DFT results

Within DFT (r2SCAN), ThTiSi3 [P63/mmc] is found to have a 450 nm reflectance of 53 %, a 550 nm reflectance of 54 %, a 633 nm reflectance of 54 % and a 650 nm reflectance of 54 %.

Ag2VSe4 [P-42m] was studied in r²SCAN+rVV10, where its 450 nm reflectance equals 25 %, its 550 nm reflectance equals 27 %, its 633 nm reflectance equals 29 % and its 650 nm reflectance equals 31 %.

Within DFT (r2SCAN), YMgAu2 [Fm-3m] is found to have a 450 nm reflectance of 39 %, a 550 nm reflectance of 59 %, a 633 nm reflectance of 76 % and a 650 nm reflectance of 78 %.

Within DFT (r2SCAN), TiNb5Pt2 [P-4m2] is found to have a 450 nm reflectance of 64 %, a 550 nm reflectance of 67 %, a 633 nm reflectance of 66 % and a 650 nm reflectance of 66 %.

Within DFT (r2SCAN), CaZn3Al4 [P4/mmm] is found to have a 450 nm reflectance of 63 %, a 550 nm reflectance of 62 %, a 633 nm reflectance of 52 % and a 650 nm reflectance of 50 %.

CaYSi4 [Immm] was studied in DFT (r2SCAN), where its 450 nm reflectance equals 51 %, its 550 nm reflectance equals 61 %, its 633 nm reflectance equals 68 % and its 650 nm reflectance equals 69 %.

Ca3MgRh8 [R3m] was studied in DFT (r2SCAN), where its 450 nm reflectance equals 63 %, its 550 nm reflectance equals 67 %, its 633 nm reflectance equals 75 % and its 650 nm reflectance equals 76 %.

Within DFT (r2SCAN), BiInNbO6 [P42nm] is found to have a 450 nm reflectance of 15 %, a 550 nm reflectance of 22 %, a 633 nm reflectance of 21 % and a 650 nm reflectance of 21 %.

Mg3Pd12Cu [P4/mmm] was studied in DFT (r2SCAN), where its 450 nm reflectance equals 61 %, its 550 nm reflectance equals 59 %, its 633 nm reflectance equals 63 % and its 650 nm reflectance equals 64 %.

Mg4Pd3Cu [R-3m] was studied in DFT (r2SCAN), where its 450 nm reflectance equals 58 %, its 550 nm reflectance equals 61 %, its 633 nm reflectance equals 79 % and its 650 nm reflectance equals 82 %.

Within DFT (r2SCAN), Hf2Rh3Zn2 [C2/m] is found to have a 450 nm reflectance of 42 %, a 550 nm reflectance of 49 %, a 633 nm reflectance of 51 % and a 650 nm reflectance of 51 %.

Within r²SCAN+rVV10, K4Y3ThS8 [R-3m] is found to have a 450 nm reflectance of 16 %, a 550 nm reflectance of 13 %, a 633 nm reflectance of 10 % and a 650 nm reflectance of 9 %.

Within DFT (r2SCAN), SrCu5Zn7 [Imm2] is found to have a 450 nm reflectance of 64 %, a 550 nm reflectance of 71 %, a 633 nm reflectance of 76 % and a 650 nm reflectance of 77 %.

La2Ir4InGe3 [P-4m2] was studied in DFT (r2SCAN), where its 450 nm reflectance equals 44 %, its 550 nm reflectance equals 50 %, its 633 nm reflectance equals 49 % and its 650 nm reflectance equals 49 %.

Within DFT (r2SCAN), Mg3AuZn8 [R3m] is found to have a 450 nm reflectance of 78 %, a 550 nm reflectance of 77 %, a 633 nm reflectance of 76 % and a 650 nm reflectance of 75 %.

Y8InSe4 [I4/m] was studied in r²SCAN+rVV10, where its 450 nm reflectance equals 38 %, its 550 nm reflectance equals 42 %, its 633 nm reflectance equals 45 % and its 650 nm reflectance equals 45 %.